[r2SCAN0] Ag2Al2S2TeSe (P1), P1 order with 50% unlike pairs (remark: doubtful: it includes the strain energy of another functional's geometry): energy difference ΔE with respect to the P1 arrangement having 67% dissimilar-atom pairs = 193.2 meV atom⁻¹